Simulation summary

GAM run on Y6InSnC2 (Fm-3m) finished: calculated band gap = 0.00 eV
PBEsol run on W2B (I4/mcm), (110) in-plane biaxial strain of -1.5% finished: lowest optical phonon at the zone centre (negative if imaginary) = -67.35 cm⁻¹
r2SCAN run on AgScTe2 (P-4m2) finished: energy of formation = -0.80 eV/atom
r2SCAN run on Ca2PtO4 (Imma) finished: hole mass (harmonic mean over directions) = 1.658 m_e
HSE06 run on KAuSi2 (P4/mmm) finished: calculated smallest direct gap = 0.934 eV, hole mass (harmonic mean over directions) = 0.516 m_e
LDA run on ZrS (P4/nmm), +2% biaxial strain in the (001) plane finished: density of states within about 0.2 eV of the Fermi level = 0.615 states/eV per atom, mean in-plane stress, positive in tension = 5.680 GPa
r2SCAN run on Rb2AcYS4 (P2/m), in the Rb2AcYSe4 lattice finished: static permittivity = 16.6
MS-B86bl run on β-cristobalite SiO2 (I-42d), [110], [001] shear strain component = +2.4% finished: energy relative to the unstrained cell = 0.685 meV/atom, shear stress = 0.715 GPa
SevenNet-0 (machine-learned potential) run on VRuCoSi3 (R3m) finished: shear modulus (Hill average) = 10.35 GPa, Young's modulus (Hill average) = 30.49 GPa, elastic constant C11 = 189.5 GPa, elastic constant C12 = 173.3 GPa, elastic constant C13 = 182.1 GPa, elastic constant C33 = 217.1 GPa
r2SCAN run on ordered Cd0.8Hg0.2S0.2Se0.8 (R3m), (0001) in-plane biaxial strain of +1.6% finished: lowest optical phonon at the zone centre (negative if imaginary) = 19.82 cm⁻¹
PBEsol run on SrAl2C2 (P-3m1), +1% biaxial strain in the (0001) plane, other dimensions held finished: energy relative to the unstrained cell = 2.537 meV/atom, mean in-plane stress, positive in tension = 3.049 GPa
HSE06 run on ordered Mg0.25Hg0.25Zn0.5Te (P3m1) finished: calculated smallest direct gap = 1.311 eV
PBEsol run on MgSnF6 (Fm-3m), at 4 GPa finished: volume = 14.8 Å³/atom
PBEsol+U run on Rb2VCl3F (Immm), +2.4% uniaxial strain along [001] (remark: not the ground state) finished: net moment = 0.43 μB/atom
HSE06 run on CuGeAs2 (I-42d) (remark: without LO-TO splitting) finished: top optical phonon = 262 cm-1
r2SCAN+rVV10 run on Cu2CrS4 (I-42m) finished: volume = 19.3 Å³/atom